formula & space group & case & measured & theory & remark & result \\
\hline
Cd$_{2}$Mg$_{2}$CsAs$_{3}$ & Pmmm, orthorhombic & $\mathrm{Hg_{Cd}}$, 1/8 substitution & - & r2SCAN+D4 & - & ΔE$_{sub}$ 0.49 eV \\
RhIr$_{3}$Mo$_{8}$Nb$_{4}$ & Cm, monoclinic & - & - & GGA-PBEsol & - & computed band gap 0.00 eV \\
Pd$_{5}$Te$_{2}$ & C2/m, monoclinic & - & - & GGA-PBEsol & - & formation energy from the elements -0.30 eV atom⁻¹ \\
Rb$_{3}$FrTe$_{2}$ & P$\bar{4}$m2, tetragonal & neutral $\mathrm{Va_{Rb}}$ (site 3 of 3), relative to the pure elements, supercell of 24 atoms & - & r²SCAN & - & formation energy E$_{f}$ 2.86 eV \\
AuSrP(11$\bar{2}$0) surface & P6$_{3}$/mmc, hexagonal & t$_{film}$ = 4.3 Å & - & sX-LDA & - & E$_{vac}$ − E$_{CBM}$ 2.85 eV \\
Ag$_{2}$ZrHf(110) surface & P4mm, tetragonal & t$_{film}$ = 12.1 Å & - & HSE & doubtful: it includes the strain energy of another functional's geometry & surface energy γ 1.68 J m⁻² \\
Bi$_{3}$Ca$_{4}$SbO$_{14}$ & C2/m, monoclinic & - & - & SevenNet-0 (machine-learned potential) & - & mean atomic volume 14.4 Å^3/atom \\
Pd$_{4}$Pt$_{4}$Mg & I4/mmm, tetragonal & - & - & r²SCAN & - & near-Fermi-level density of states (DOS, window half-width ≈ 0.2 eV) 1.006 states/eV per atom \\
Pd$_{3}$CdO$_{4}$ & Pm$\bar{3}$n, cubic & neutral $\mathrm{Va_{Pd}}$, relative to the pure elements, supercell of 32 atoms & - & HSE & doubtful: it includes the strain energy of another functional's geometry & formation energy E$_{f}$ 2.09 eV \\
SrBaTe$_{2}$ & R$\bar{3}$m, rhombohedral & - & - & B3LYP & - & computed band gap 2.86 eV \\
Bi$_{2}$Mg$_{2}$Ba & I4/mmm, tetragonal & neutral $\mathrm{Va_{Bi}}$, relative to the pure elements, supercell of 45 atoms & - & GGA-PBEsol & - & formation energy E$_{f}$ 2.00 eV \\
TaZrC$_{2}$(001) surface & P4/nmm, tetragonal & t$_{film}$ = 9.1 Å & - & HSE & - & near-Fermi-level density of states (DOS, window half-width ≈ 0.2 eV) 0.230 states/eV per atom \\
In$_{2}$Bi$_{2}$Sb$_{2}$Se$_{9}$ & C2/m, monoclinic & - & - & HSE06+D3 & - & average distance from Sb to its 6 nearest neighbors 2.871 Å \\
HfSc$_{5}$N$_{6}$(010) surface & C2/m, monoclinic & t$_{film}$ = 9.5 Å & - & HSE & - & computed band gap 0.00 eV \\
InTi$_{2}$Ba$_{3}$O$_{9}$ & P$\bar{3}$m1, trigonal & neutral $\mathrm{Ba_{i}}$, supercell of 30 atoms & - & r²SCAN & - & total spin moment per cell 0.000 μ_B; maximum spin magnetic moment on a single atom 0.000 μ_B \\
NbRb$_{2}$Cl$_{6}$ & Fm$\bar{3}$m, cubic & neutral $\mathrm{He_{i}}$, relative to the pure elements, supercell of 36 atoms & - & vdW-DF3-opt1 & - & formation energy E$_{f}$ 0.40 eV \\
Rb2PdF2Cl2 & Cmmm & Se substituting for Cl, 1 in 8 & - & r²SCAN & - & total spin moment per cell 1 μ_B; maximum spin magnetic moment on a single atom 0.437 μ_B \\
Y$_{2}$TeS & R3m, rhombohedral & $\mathrm{I_{Te}}$, 1/13 substitution & - & PET-OMAD-S (machine-learned potential) & - & ΔE$_{sub}$ 0.74 eV \\
ZnAs$_{2}$ & P2$_{1}$/c, monoclinic & - & formation enthalpy = -7.6 kcal/mol (298 K) & PET-MAD-S 1.6+D3(BJ) (machine-learned potential) & - & formation energy from the elements -0.21 eV atom⁻¹ \\
NiLaSiN & P4/nmm, tetragonal & neutral $\mathrm{Si_{Ni}}$, relative to the pure elements, supercell of 32 atoms & - & GGA-PBEsol & - & formation energy E$_{f}$ 0.39 eV \\
Nb$_{3}$S$_{4}$ & P$\bar{3}$m1, trigonal & $\mathrm{Mo_{Nb}}$ (site 1 of 2), 1/12 substitution & - & r2SCAN+D3(BJ) & - & a 3.285 Å; unit-cell parameter c 12.61 Å; average nearest-neighbor distance at the 6-coordinate dopant site 2.502 Å; relative change in volume per atom -0.499 % \\
Sc5CN4 & I4/m & (001) surface, 9.0 Å film & - & r²SCAN & - & surface energy γ 1.40 J m⁻² \\
RhIrLa$_{2}$Mg$_{4}$ & Amm2, orthorhombic & $\mathrm{Ca_{Mg}}$ (next to 2 Ir, 5 La, 4 Mg and 1 Rh), 1/12 substitution & - & PET-OMAD-S (machine-learned potential) & - & ΔE$_{sub}$ 0.37 eV \\
Fe$_{3}$V$_{2}$Ta & P4/mmm, tetragonal & - & - & mBEEF & - & near-Fermi-level density of states (DOS, window half-width ≈ 0.2 eV) 0.604 states/eV per atom \\
Al$_{6}$MoTi & P4/mmm, tetragonal & neutral $\mathrm{N_{i}}$, supercell of 32 atoms & - & HSE12s & - & near-Fermi-level density of states (DOS, window half-width ≈ 0.4 eV) 0.173 states/eV per atom \\
AlGa$_{2}$(001) surface & P4/mmm, tetragonal & t$_{film}$ = 6.1 Å & - & LDA (VWN) & doubtful: it includes the strain energy of another functional's geometry & surface energy γ 0.74 J m⁻² \\
Ni$_{2}$Nb(001) surface & Cmcm, orthorhombic & t$_{film}$ = 11.0 Å & - & GGA-PBEsol & - & electron work function 4.68 eV \\
TiSi & Cmcm & (010) surface, 18.6 Å film & - & GGA-PBEsol & - & electron work function 3.56 eV \\
MoY$_{3}$O$_{6}$ & R$\bar{3}$, rhombohedral & $\mathrm{Ti_{Y}}$, x_Ti = 16.7% & - & r²SCAN & doubtful & a 9.386 Å; unit-cell parameter c 10.70 Å; average nearest-neighbor distance at the 6-coordinate dopant site 2.127 Å; relative change in volume per atom -3.821 % \\
MnCaBa$_{2}$O$_{6}$ & Fm$\bar{3}$m, cubic & $\mathrm{Fe_{Mn}}$, 1/4 substitution & - & optB88-vdW & - & near-Fermi-level density of states (DOS, window half-width ≈ 0.4 eV) 0.622 states/eV per atom; spin polarization near the Fermi level 38.16 %; total spin moment per cell 5.58 μ_B; maximum spin magnetic moment on a single atom 2.271 μ_B \\
Zr3N2 & R-3c & - & - & GGA-PBEsol & - & mean atomic volume 14.1 Å^3/atom \\
Cu$_{4}$AuLa & F$\bar{4}$3m, cubic & neutral $\mathrm{Va_{La}}$, supercell of 24 atoms & - & r²SCAN & - & near-Fermi-level density of states (DOS, window half-width ≈ 0.4 eV) 0.444 states/eV per atom \\